r²SCAN+rVV10 gives an Al atom (in CH3AlCl; bonded to C and Cl, and to 3 O of the surface) of the adsorbed product of the step O-H* + AlMe2Cl → O-AlMeCl* + CH4 on hydroxylated (001) surface of monoclinic ZrO2 with 7.5 bridging OH groups per nm² (adsorption density 0.93 nm⁻²) (remark: the product may have lower forms) a bond length Al-C of 1.96 Å, a bond length Al-Cl of 2.38 Å, a shortest bond length Al-O (to the surface) of 1.82 Å, a longest bond length Al-O (to the surface) of 1.96 Å and a height above the adsorbate-free surface's top heavy atom of 0.7 Å.